We ran PBEsol ΔSCF on r2SCAN+rVV10 geometries on a Hf atom (in C11H13Hf; bonded to 11 C, and to O of the surface) of reacted HfCp2Me2 (split into C11H13Hf (on O) and CH3 (on Si)) on amorphous SiO₂ after drying, with 1.4 free OH/nm² and exposed, strained Si centers (adsorbed at a surface density of 0.69 × 10¹⁴ per cm²) (remark: not checked against measurements; one small patch, and a learned potential made the glass; the surface is metastable, as it has a lower form; other products may be lower; less sure for a transition metal in a compound) and found that its core-level Hf 4f7/2 binding-energy shift (relative to Hf bonded to 12 C in gaseous HfCp2Me2) is 0.35 eV. We ran HSE06 ΔSCF on r2SCAN+rVV10 geometries on a surface Hf atom (bonded to 6 O, and to Cl of the adsorbate; 1.4 Å below the adsorbate-free surface's top heavy atom) beside reacted HCl (split into Cl (on Hf) and H (on O)) on amorphous HfO₂ bearing 6.7 OH groups per square nanometer (adsorbed at a surface density of 0.84 × 10¹⁴ per cm²) (remark: its lab check passed, but had no case like this; one small patch, and a learned potential made the glass; other products may be lower; less sure for a transition metal in a compound) and found that its Hf 4f7/2 chemical shift referenced to the substrate's own Hf 4f7/2 line is 1.06 eV. We ran r2SCAN ΔSCF on r2SCAN+rVV10 geometries on a Hf atom (in Cl3Hf; bonded to 3 Cl, and to 4 Mo of the surface) of the adsorbed product of the step HfCl4 → HfCl3* + Cl* on clean Mo(110) surface (adsorbed at a surface density of 0.89 × 10¹⁴ per cm²) (remark: not checked against measurements; the product may have lower forms; less sure for a transition metal in a compound) and found that its Hf 4f7/2 binding energy shift relative to Hf bonded to 4 Cl in gas-phase HfCl₄, with the work function of the adsorbate-free surface added is -4.19 eV, its initial-state contribution to ΔCEBE(Hf 4f7/2) w.r.t. Hf bonded to 4 Cl in an isolated HfCl₄ molecule, with the work function φ of the adsorbate-free slab added is -1.03 eV and its Hf 4f7/2 binding-energy shift due to final-state effects, relative to hafnium bonded to 4 chlorine atoms in gaseous HfCl₄, after adding the work function of the surface without adsorbates is -3.16 eV.